Simulation summary

Compound; Symmetry; Functional; EPC constant λ (r2SCAN, SOC-corrected where applicable)
Y3NiZn3Ge2; P-62m; linear response in r2SCAN; 0.36